First-principles data

Rb2SiAs2 (Ibam) by strained cells' levels (r2SCAN, without spin-orbit coupling) => holes' deformation potential 1.2 eV
MgSb4Te7 (P-3m1, no. 164) by perturbation theory (r2SCAN) => electronic permittivity, as AMSET was given it 27.2
HgZn2Te3 (Cc) by r2SCAN+rVV10 => shear modulus 21 GPa, Young's modulus 54 GPa
BaYCuTe3 (Cmcm), (001) surface by r2SCAN+rVV10 => surface energy 0.61 J/m²
SbSeBr (Pnma) by HSE06+D3 => formation energy -0.46 eV per atom
perovskite GaYO3 (Pnma, no. 62) by DD-r2SCANH with spin-orbit coupling => excess of the least direct gap over the band gap by DD-r2SCANH 0.00 eV
CuLi3O3 (P42/mnm, no. 136) by r2SCAN+U => bulk modulus 86 GPa
(001)-oriented SnZr3O8 surface (P1, no. 1) by r²SCAN => surface energy 1.37 J/m²
AlZn2CuS4 (I-42m, no. 121) by r2SCANh (remark: without LO-TO splitting) => highest zone-center phonon 440 cm⁻¹
Mn4TbSi2 (Cmmm, no. 65) by r2SCAN+DMFT at 600 K with a fixed double counting (remark: 4f levels left out) => daylight transmittance of a metal's 10 nm film by DMFT 22 %, paramagnet's gap in DMFT's optics 0.0 eV, weight of the conductivity under 0.5 eV by DMFT, as a share of the bands' 82 %, absorption coefficient at 5000 nm by DMFT 22.2 per μm, reflectance at 5000 nm by DMFT 80 %, solar absorptance of a flat surface by DMFT 40 %
CdCuAgSiTe4 (I-4, no. 82) by r2SCAN+rVV10 => volume 29.2 Å³ per atom
AlTi2O5 (Cmc21) by r2SCANh => largest atomic moment 0.56 μB, magnetisation 0.00 T, lead of parallel spins over the best other order -8 meV per magnetic atom